Simulation summary

Within TASK on r2SCAN geometries, α-Ga2O3 (R-3c) with F on 1.04% of the O sites (6.5×10²⁰ cm⁻³) (periodic array of neutral dopants, at the undoped r2SCAN lattice, no spin-orbit coupling) (remark: the same calculation in HSE06 missed its lab check) is found to have a theoretical change in the band gap (undoped host with as many electrons in jellium) of -0.018 eV, an optical effective mass (undoped host with as many electrons in jellium) of 0.387 m_e and a unscreened plasma energy (undoped host with as many electrons in jellium) of 1.52 eV.